Simulation summary

Formula	System	Functional	Remark	Shortest bond from adsorbate Mg to surface Ta [Å]	Shortest bond from adsorbate C to surface Ta [Å]	Shortest bond from adsorbate H to surface Ta [Å]	Largest change in Mg-C bond length on adsorption [Å]	Largest change in C-C bond length on adsorption [Å]	Largest change in C-H bond length on adsorption [Å]
magnesocene adsorbed on clean Ta(110)	molecularly adsorbed at 0.81 per nm²	r²SCAN+rVV10	partly dissociated, with a bond stretched by over 18%; at best metastable, as a reacted form is lower in r2SCAN+rVV10	2.83	2.11	2.07	2.502	0.139	0.067